Computed values

Calculations on a Zn atom (bonded to 5 O; to 4 O without the defect; 2.32 Å from the defect) at interstitial H (charge +1; as a hydroxyl; nearest metals Zn at 2.3 Å, Zn at 2.3 Å, Zn at 2.5 Å, In at 2.6 Å and Ga at 2.9 Å) in amorphous InGaZnO4 with LAK on r2SCAN geometries (remark: such values missed their lab check; a learned potential made the glass) yield an electric quadrupole interaction constant C_Q(⁶⁷Zn) of -18.1 MHz.